DFT results

NbOI₂-structured monolayer TiOCl₂, geometry optimization started from a polar phase by PBEsol (remark: not checked against measurements) => cell length along the metal-oxygen chain axis 3.751 Å, lattice constant along the halogen-bridged axis 6.904 Å, thickness between the outermost atomic planes 3.34 Å, metal dimerisation, long minus short metal-metal distance across the halogen bridges 0.000 Å, 2D polarization (in-plane) 216 pC/m, effective charge per metal atom averaged over the polar displacement 9.4 e
bond scission of adsorbed RhCl(PF₃) that gives Rh(PF₃)* and Cl* on rhodium (100) by harmonic transition-state theory on rev-vdW-DF2 (remark: this method missed its lab check on barriers) => log10 of the forward rate constant in s⁻¹ at 200 °C 11.4, log10 of the forward rate constant in s⁻¹ at 300 °C 11.5, log10 of the forward rate constant in s⁻¹ at 400 °C 11.6
wurtzite cadmium selenide (P6₃mc, hexagonal), Ir_Cd by r2SCAN+rVV10 (remark: the spin is unsure) => number of unpaired spins in charge state +2 1, number of unpaired spins in charge state 0 3, on-site magnetic moment of Ir in the +2 charge state, integrated over the PAW sphere 0.51 μ_B, on-site magnetic moment of Ir in the 0 charge state, integrated over the PAW sphere 1.77 μ_B
non-crystalline Al₂O₃ on top of a single MoS₂ monolayer, Al atom (bonded to 3 O at 1.71 to 1.86 Å and 1 S at 2.23 Å; bonded to the added S; 2.1 Å into the amorphous Al2O3 from the interface) at S on O's site (charge 0; 1.0 Å into the amorphous Al2O3 from the interface) in a stack by PBEsol ΔSCF on HSE06+D3(BJ) geometries (remark: atoms' shifts narrowly missed their lab check; one small model of the interface; the frozen core made Al's shifts 12% off in test molecules) => Al 2p CLS vs. mean BE inside defect-free a-Al₂O₃ -0.82 eV, ΔE_init(Al 2p) relative to the mean binding energy inside defect-free a-Al₂O₃ -0.53 eV, Al 2p CLS, screening part (ref. mean line inside defect-free a-Al₂O₃) -0.29 eV